crystal	space group	case	theory	calculated band-gap energy [eV]
Mg5ZnO6	#157	+3% biaxial strain in (10-10), no Poisson relaxation	DFT (PBEsol)	2.68